First-principles data

formula; symmetry; system; method; remark; result
CrB-type YSi; Cmcm; -; r²SCAN; -; average volume per atom 22 A^3/atom
SrSe (100) grown on LaOS (201); -; -; r²SCAN+rVV10; -; "interface separation energy 0.636 J m⁻²; shortest interfacial contact distance 2.42 Å; interface dipole potential 0.110 eV"
Pt3Si (11-1) grown on CaS (100); -; -; r²SCAN+rVV10; -; "shortest interfacial contact distance 2.41 Å; interface dipole potential 2.22 eV"
LaOCl (001)/Cu2O (110); -; -; r²SCAN+rVV10 with HSE06 band edges; -; "VBM of LaOCl relative to Cu2O -3.89 eV; CBM of LaOCl relative to Cu2O -0.244 eV"
Fd-3m ScNi2(110) on F-43m ZnS(110); -; -; r²SCAN+rVV10; this method failed a lab check: work of separation; interface separation energy 1.89 J m⁻²
In0.5625Ga0.4375As0.0625Sb0.9375/AlAs0.3125Sb0.6875 on In0.125Al0.875Sb(001); -; -; HSE06 + SOC; -; "CBM of AlAs0.3125Sb0.6875 relative to In0.5625Ga0.4375As0.0625Sb0.9375 0.497 eV; VBM of In0.5625Ga0.4375As0.0625Sb0.9375 relative to AlAs0.3125Sb0.6875 0.504 eV; calculated bandgap of In0.5625Ga0.4375As0.0625Sb0.9375 0.190 eV; calculated bandgap of AlAs0.3125Sb0.6875 1.19 eV"
GaSb (110) grown on PbSe (110); -; -; r²SCAN+rVV10; -; "interface separation energy 0.919 J m⁻²; shortest interfacial contact distance 2.50 Å; interface dipole potential 0.501 eV"
ZnS (110) contacted by ZrSi2; -; -; r²SCAN; -; interfacial energy 0.151 J m⁻²
Os3Ta on a-ZrO2; -; -; r²SCAN; a learned potential made the glass; "Φ_m,vac (separated metal slab) 4.49 eV; work of separation W_sep without relaxation 3.30 J m⁻²"
Bi2Al4O9 (001)/Cu3NbSe4 (100); -; -; r²SCAN+rVV10 with HSE06 band edges; -; "VBM of Bi2Al4O9 relative to Cu3NbSe4 -1.33 eV; CBM of Bi2Al4O9 relative to Cu3NbSe4 0.386 eV"
InGaP2 (001) [zincblende (100)]/BaNb2O6 (021); -; -; r²SCAN+rVV10 with HSE06 band edges; -; "VBM of InGaP2 relative to BaNb2O6 3.86 eV; CBM of InGaP2 relative to BaNb2O6 1.30 eV"
CdF2 (111) grown on NaBiO3 (0001); -; -; r²SCAN+rVV10; -; "interface separation energy 0.302 J m⁻²; shortest interfacial contact distance 2.29 Å; interface dipole potential 0.691 eV"
monolayer α-In2Se3 (tetrahedral In down) on Tl(0001); -; -; r²SCAN+rVV10 with HSE06 band edges; this method failed a lab check: a barrier's change between two contacts, against spectra; "electron barrier height 0.0426 eV; hole barrier height 1.50 eV"
Pm-3m TmAu(100) on R3c ZnSnO3(11-20); -; -; r²SCAN+rVV10; this method failed a lab check: work of separation; interface separation energy 4.62 J m⁻²
WTe3O12; R-3, no. 148; partner: Ag(001); r²SCAN+rVV10; -; "r2SCAN+rVV10 work of adhesion W_ad with Ag(001) 1.78 J m⁻²; r2SCAN+rVV10 wetting ratio with Ag(001) 0.70; r2SCAN+rVV10 interfacial energy with Ag(001) 0.79 J m⁻²"
CdSe (10-10) contacted by RhGe; -; -; r²SCAN; -; interfacial energy 1.17 J m⁻²
tetragonal BaTiO3 (110) grown on GaAs (110); -; -; r²SCAN+rVV10; -; "interface separation energy 1.16 J m⁻²; shortest interfacial contact distance 1.95 Å; interface dipole potential -1.54 eV"
P6/mmm YGa2(0001) on P63mc AlN(0001)A, fit 3; -; -; r²SCAN+rVV10; -; "shortest interfacial contact distance 2.21 Å; interface dipole potential -1.49 eV"
CaS (100) grown on MnO (100); -; -; r²SCAN+rVV10; -; "interface separation energy 0.677 J m⁻²; shortest interfacial contact distance 2.56 Å; interface dipole potential 0.00147 eV"
fcc Co (111) grown on BaAgSb (0001); -; -; r²SCAN+rVV10; -; "shortest interfacial contact distance 3.16 Å; interface dipole potential 3.75 eV"
SnF4 (001)/CuAlTe2 (001), coincidence cell 2; -; -; r²SCAN+rVV10 with HSE06 band edges; -; "VBM of SnF4 relative to CuAlTe2 -3.74 eV; CBM of SnF4 relative to CuAlTe2 -0.307 eV"
Zn0.4375Cd0.5625Se/Zn0.1875Cd0.1875Mg0.625Se heterojunction, coherently strained to (001)-oriented InP; -; -; HSE06 + SOC; -; "CBM of Zn0.1875Cd0.1875Mg0.625Se relative to Zn0.4375Cd0.5625Se 0.606 eV; VBM of Zn0.4375Cd0.5625Se relative to Zn0.1875Cd0.1875Mg0.625Se 0.495 eV; calculated bandgap of Zn0.4375Cd0.5625Se 1.68 eV; calculated bandgap of Zn0.1875Cd0.1875Mg0.625Se 2.79 eV"
HoTl (110) grown on BeSe (110); -; -; r²SCAN+rVV10; this method failed a lab check: work of separation; interface separation energy 1.19 J m⁻²
NaSi2N3; P61, no. 169; -; r²SCAN; -; "shear modulus of elasticity 122 GPa; modulus of elasticity 300 GPa"
ZrC (100) grown on CdO (100); -; -; r²SCAN+rVV10; -; "shortest interfacial contact distance 2.27 Å; interface dipole potential 0.0775 eV"
RbF (100) grown on Ca3WO6 (10-1), coincidence cell 2; -; -; r²SCAN+rVV10; -; "interface separation energy 0.649 J m⁻²; shortest interfacial contact distance 2.28 Å; interface dipole potential -2.71 eV"
BaO (100) grown on LaN (100); -; -; r²SCAN+rVV10; -; "interface separation energy 1.18 J m⁻²; shortest interfacial contact distance 2.60 Å; interface dipole potential -1.73 eV"
GaAs (001) contacted by TaB2; -; -; r²SCAN; -; interfacial energy 1.36 J m⁻²
CaCO3 (10-11) grown on SnWO4 (100); -; -; r²SCAN+rVV10; -; "interface separation energy 0.796 J m⁻²; shortest interfacial contact distance 2.24 Å; interface dipole potential -0.674 eV"
NaF (100) grown on RbF (100); -; -; r²SCAN+rVV10; -; "interface separation energy 0.257 J m⁻²; shortest interfacial contact distance 2.43 Å; interface dipole potential 0.580 eV"
Ti15C8; Cm, no. 8; -; r²SCAN; the magnetic order is undecided; "highest magnetic moment on any atom 0.24 Bohr magnetons; J_s 0.00 T; abs(P(E_F)) 0.00 %; magnetic energy difference ΔE = E_other − E_FM (lowest-energy other order) -3 meV per magnetic atom"
Os3Al on amorphous ZrO2; -; -; r²SCAN with HSE06 band edges; "a learned potential made the glass; doubtful"; hole barrier height 3.72 eV